{"formula": "substitutional N on the O site near the interface of Al₂O₃ on Al₀.₂₅Ga₀.₇₅N(0001)", "case": "1.7 Å into amorphous Al₂O₃ from interface 2 (N face, (0001̄), of Al₀.₂₅Ga₀.₇₅N), site bonded to 3 Al", "xc": "HSE06", "remark": "one site in one model; the defect moves or rebonds away from this site; this method missed its lab check; includes rebonding", "E_T,vert(0→-1) − E_V(Al₀.₂₅Ga₀.₇₅N) [eV]": 2.77, "energy gained by relaxing the defect in charge state -1 from the geometry of charge state 0 [eV]": 1.42, "E_T,vert(-1→0) − E_V(Al₀.₂₅Ga₀.₇₅N) [eV]": 0.62, "energy gained by relaxing the defect in charge state 0 from the geometry of charge state -1 [eV]": 0.72, "mass-weighted structural difference between the equilibrium geometries in charge states 0 and -1 [amu^½ Å]": 2.5}